| formula | symmetry | case | functional | result |
|---|---|---|---|---|
| TlCu3S3 | Pm-3n, no. 223 | - | DFT (r2SCAN) | density 6.11 g/cm³; energy above competing phases 4 meV/atom; cohesive energy 3.56 eV/atom; states at Fermi level 0.64 per eV per atom |
| Hg4MnTe4Se | I-4, no. 82 | - | r2SCAN+rVV10 | net magnetic moment 0.00 μB/atom |
| MgAlAsTe | R3m, no. 160 | - | r2SCAN+rVV10 | formation energy -0.69 eV/atom |
| CuZn2GaS4 | I-4, no. 82 | (103) surface plane | DFT (r2SCAN) | surface energy 0.68 J/m2 |